Simulation summary

Q: What does PET-MAD-S 1.6 (machine-learned potential) give for the (11-20) surface of ordered PbS0.8Se0.2 (R-3m) (film thickness 6.4 Å)?
A: The surface energy σ is 0.61 J/m2.

Task: estimate the MACE-MPA-0 (machine-learned potential) result for ordered Hf0.8Zr0.2N (I4/mmm).
Answer: G_VRH 126.9 GPa, VRH Young's modulus 330.1 GPa, elastic modulus C11 434.8 GPa, elastic modulus C12 225.8 GPa, elastic modulus C13 163.2 GPa and elastic modulus C33 508.0 GPa